DFT results

According to rev-vdW-DF2, a single HfSe$_{2}$ sheet on a polar monolayer Ga$_{2}$Se$_{3}$ substrate of the α-In$_{2}$Se$_{3}$ structure type (1×1 on 1×1 cells, the polar layer strained to fit, the polar layer's dipole away from HfSe2, which lies on its sixfold side) (remark: not checked against measurements) has an energy of the valence band top measured from the vacuum level above of -5.681 eV and a vacuum-aligned CBM (top-side vacuum reference) of -5.239 eV.
At the r²SCAN+rVV10 level, a reconstruction of the F-bearing fluorinated ($\bar{1}$11) facet of m-HfO$_{2}$, with 4.6 O removed per nm² and 2 F put in place of each (1.31 nm² cell) (remark: a rebuilt layer, which a real surface needn't reach) shows a mean Bader charge of lifted surface Hf bonded to 3 F from the added atoms, before modification of 2.81 e, a post-modification mean Bader charge, lifted surface Hf bonded to 3 added F of 2.91 e, a mean length of the intact back bonds to F before the modification (lifted surface Hf bonded to 3 F of the added atoms) of 2.138 Å and a mean length of the intact back bonds to F after the modification (lifted surface Hf bonded to 3 F of the added atoms) of 2.095 Å.
At the r²SCAN+rVV10 level, the reaction GeH4(g) + Cl* → GeH3* + HCl(g) (exchange with a surface group; the two bonds swap partners) at a surface Ge atom on Ge(110)-Cl surface (1.36 nm² cell) (remark: not checked against measurements; includes a rearrangement after desorption; includes the strain of a crowded layer) shows an overall barrier height, largest energy difference between any state and a later, higher one, counting desorption of 2.47 eV.
According to ωB97M-V//ωB97X-D3(BJ), bond cleavage in gaseous SiFClBrI⁻ yielding SiFClI⁻ and a neutral Br atom (remark: not checked against measurements) has a ΔE$_{diss}$(0 K) of 2.04 eV.
According to LAK on r²SCAN geometries, a Ga atom (bonded to 4 O; 3.94 Å from the defect) at an O vacancy holding one H (charge -1; as H on metal; the missing O was bonded to 2 In, 1 Ga and 1 Zn; nearest metals In at 2.0 Å, In at 2.2 Å, Ga at 2.2 Å, Zn at 2.3 Å and Ga at 3.5 Å) in amorphous In-Ga-Zn-O (In:Ga:Zn = 1:3:2) (remark: such values missed their lab check; a learned potential made the glass; metals trap two of the electrons, and in HSE06 such forms are almost never as stable as charge +1) has a quadrupole interaction constant C_Q of the ⁷¹Ga nucleus of 10.9 MHz.
At the ωB97M-V//r²SCAN+rVV10 level, the reaction ScCl* + F* + HCl(g) → ScCl2* + HF(g) at a top Sc atom (originally bonded to 5 F) on (100) ScF$_{3}$ at the fivefold site (1.62 nm² cell) (remark: not checked against measurements; a state may be metastable) shows a reaction energy of the ligand's uptake of 0.29 eV.
At the ωB97X-D3(BJ) level, the SiHCl$_{3}$ + HN(CH$_{3}$)$_{2}$ → SiCl$_{3}$N(CH$_{3}$)$_{2}$ + H$_{2}$ protolysis transition state in the gas phase (singlet path) shows an absolute frequency of the imaginary mode of 1484 cm^-1, an internuclear distance R(Si–H) of the additional bond between the two reactant fragments of 1.86 Å, a Si-H Mayer bond order (extra bond between the reactants) of 0.21 and a Hirshfeld group charge Q of the atoms originating from the first reactant of -0.17 e.
At the r2SCAN level, W at the Σ5 (310)[001] symmetric tilt grain boundary in bcc Mo (substituting on the most open Mo site, one solute atom per 0.78 nm²) (remark: this method missed its lab check) shows an E$_{seg}$ relative to a substitutional site in bulk Mo (negative if bound) of 0.13 eV.
At the ωB97M-V/SMD//B3LYP-D4 level, the first transition state in the aqueous cleavage of the Si-O bond of Si(OH)3-OAl(OH)2(H2O) (a cluster model of a silicate of Al) by HF (3 further explicit waters, etchant at 1 mol/L, associative path; at this point: Si-F forms and 2 H transfers) shows a bond order (Wiberg) of the Si–O linkage to the departing fragment of 0.75, an IAO net charge q(Si) of the central atom of 1.89 e, a q$_{IAO}$(leaving O) of -1.07 e and a forming-bond Si–F Wiberg index of 0.36.
At the HISS level, O-site F in amorphous Ga-Zn mixed oxide ([Ga]:[Zn] = 2:1) (at an O site originally bonded to Ga at 1.83 Å, Ga at 1.94 Å, Zn at 2.09 Å) (remark: a learned potential made the glass; not checked against measurements; one site in one model) shows a reaction energy ΔE for V_O (charge 0) + ½F$_{2}$ → filled site (charge +1) with E$_{F}$ at the conduction band minimum (negative if favourable) of -4.05 eV and a reaction energy ΔE for V_O (charge +2) + ½F$_{2}$ → filled site (charge +1) with E$_{F}$ at the conduction band minimum (negative if favourable) of -6.19 eV.
According to r²SCAN with semicore states, an O atom (bonded to 1 In and 2 Ga at 1.85 to 2.08 Å) in InGaZnO$_{4}$ quenched into the amorphous state at 270 K ps⁻¹ (defect-free, quenched sample 8) (remark: such values missed their lab check; a learned potential made the glass) has a ¹⁷O C_Q of 5.52 MHz.
At the HSE06 + Boltzmann transport with a constant mean free path level, ReTi$_{2}$B$_{2}$ (P4/mbm) (r2SCAN structure) (remark: the same calculation in r2SCAN missed its lab check; a component's sign depends on the scattering that is assumed; so anisotropic that a polycrystal's value can lie far from the mean) shows an ordinary Hall coefficient for B ∥ a and ω$_{cτ}$ ≪ 1 at 295 K (R$_{H}$ < 0 for electrons) of 0.717 ×10⁻¹⁰ m³/C, a R$_{H}$ (ordinary, B → 0, B ∥ c, T = 295 K, negative if electron-like) of 5.92 ×10⁻¹⁰ m³/C and an ordinary ⟨R$_{H}$⟩ (295 K, B → 0, orientation average) of 2.45 ×10⁻¹⁰ m³/C.
At the r²SCAN ΔSCF on r²SCAN+rVV10 geometries level, an F atom (in C4F5; bonded to C; F-C 1.36 Å) of reacted hexafluorobutadiene (split into C4F5 (on Si) and F (on Si)) on Si(100)-(2×1), with one H on each dimer atom (coverage 0.85 per nm²) (remark: its lab check passed, but had no case like this; other products may be lower) shows a F 1s BE (vs. E$_{vac}$ of the adsorbate-free surface, one-point calibration to experiment) of 691.79 eV.
According to ωB97M-V//ωB97X-D3(BJ), the gas-phase dissociation InMe2(SiCl3)⁺ → InMe2 + SiCl3⁺ (remark: not checked against measurements) has a ΔE$_{diss}$(0 K) of 2.38 eV.
At the RPBE//r²SCAN+rVV10 level, the etch reaction ZnCl2(s) + pyridine(g) → ZnCl2(py)(g) (py = pyridine) of ZnCl$_{2}$ (bulk) (Pna21) (remark: only r2SCAN+rVV10 has a lab check's verdict) shows a ΔE$_{overall}$ per atom removed of -0.28 eV.
At the ωB97M-V//ωB97X-D3(BJ) level, the gas-phase dissociation Al(OH2)⁻ (rearranged) → Al⁻ + H2O (remark: not checked against measurements) shows a ΔE$_{diss}$(0 K) of 2.79 eV.
According to PBEsol, monoclinic P21/c ZrO$_{2}$ co-doped with Ga (12.5%) and Ta (12.5%) on the cation sublattice (stress-free, one quasi-random Zr24Ga4Ta4O64 cell) (remark: not checked against measurements) has a smallest pseudocubic lattice constant of 5.079 Å, a middle pseudocubic lattice parameter of 5.121 Å and a largest pseudocubic lattice parameter of 5.298 Å.
At the PBE0-D3(BJ)//ωB97X-D3(BJ) level, Cl⁻ production by DEA to gas-phase NbCl$_{5}$(OH$_{2}$) with NbCl$_{4}$(OH$_{2}$) as the neutral fragment (remark: not checked against measurements) shows a 0 K thermochemical limit for the reaction of -0.65 eV.
According to PBEsol on rescaled r²SCAN geometries, an isolated [111] wire in vacuum, 1.31 nm in diameter, of Ag (Fm$\bar{3}$m) (55 atoms per repeat) (remark: not checked against measurements) has an excess energy with respect to bulk at 0 K of 0.396 eV/atom and an effective surface energy γ$_{eff}$ at 0 K (excess energy per nominal area) of 1.23 J/m².
At the transition-state theory on r²SCAN+rVV10 level, the reaction Mo(C6H6)* + H2 → Mo(H2)* + C6H6 (with the co-reactant's H-H bond parted) on amorphous Al$_{2}$O$_{3}$ (OH density 7.2 nm⁻²) bearing the surface product of Mo(C$_{6}$H$_{6}$)$_{2}$ → Mo(C$_{6}$H$_{6}$)* + C$_{6}$H$_{6}$ (1.11 nm² cell, gas at 10 Pa) (remark: not checked against measurements; a higher saddle may lie on the way; a lower path may exist; a spin crossing wasn't calculated; an upper limit; its electronic state is in doubt; one patch of a glass that a learned potential made; the adsorbed product is no minimum; the precursor's own reaction is doubtful; the products lie above the transition state; the slab has a lower form) shows a log10 of the net turnover frequency in s⁻¹ at 150 °C, neglecting competing reactions of -4.1, a log10 of the net turnover frequency in s⁻¹ at 250 °C, neglecting competing reactions of -1.8, a log10 of the net turnover frequency in s⁻¹ at 350 °C, neglecting competing reactions of -0.4 and a log10 of the net turnover frequency in s⁻¹ at 450 °C, neglecting competing reactions of 0.5.
According to HSE06 on r²SCAN geometries, an O atom (bonded to 1 Ga and 3 Zn; 3.46 Å from the defect) at an O vacancy holding one H (charge -1; as H on metal; the missing O was bonded to 4 Zn; nearest metals Zn at 1.5 Å, Zn at 1.7 Å, In at 2.1 Å, Zn at 2.7 Å and Zn at 3.3 Å) in amorphous In-Ga-Zn-O (In:Ga:Zn = 1:1:4) (remark: such values missed their lab check; a learned potential made the glass; it may ionize in a larger cell; metals trap two of the electrons, and in HSE06 such forms are almost never as stable as charge +1) has a ¹⁷O C_Q of 2.22 MHz.
At the r2SCAN level, the point defect Zn$_\text{Ba}$ in tetragonal perovskite TiBaO$_{3}$ (remark: the perfect host is probably unstable at 0 K; the spin is unsure) shows a N$_{unpaired}$ (q = +1) of 1 and a N$_{unpaired}$ (q = 0) of 0.0.
At the LC-ωPBE-D3(BJ)/SMD//B3LYP-D4 level, the aqueous cleavage of the Si-O bond of SiF3-OSO2OH (a cluster model of SiO2 in sulfuric acid) by H3PO4 (3 further explicit waters, etchant at 1 mol/L, associative path) (remark: this method missed its lab check) shows a G$_{rel}$ of the product complex (25 °C, reference: infinitely separated reactants) of -47.3 kJ/mol.
According to RPBE on rescaled rev-vdW-DF2 geometries, a single phosphorus atom substituted into the rhodium lattice 1.2 Å beneath the (110) face (P relaxes off the site) (remark: the same calculation in rev-vdW-DF2 missed its lab check on pure metals) has a ΔE$_{sub}$ (P from PH$_{3}$(g) − 3/2 H$_{2}$(g), Rh to Rh(s)) of -1.42 eV and an E$_{segr}$ from a like site at 5.2 Å depth to this site (negative if exothermic) of -1.31 eV.